| Crystal | Case | Method | Remark | out-of-plane polarization ratio P_mid-film/P_bulk [%] |
|---|---|---|---|---|
| short-circuited Mo(110)/Hf₀.₅Zr₀.₅O₂(001)/Mo(110) capacitor with a polar Pca2_1 film | film of 8 cation layers, cation-ordered alloy, lattice-matched bcc Mo, sharp interfaces and one domain, cubic fluorite as the P = 0 reference, first metal plane of the top electrode made of Al, P up, toward the top interface | r2SCAN+rVV10 | not checked against measurements | 83 |